First-principles data

## Ca1 Co2 P2 (I4/mmm)
MACE-MPA-0 (machine-learned potential) results
ΔHf: -0.86 eV atom⁻¹

## Au2 Ge1 Se3 (Cc)
r²SCAN results
remark: doubtful
effective mass of electrons: 1.10 m₀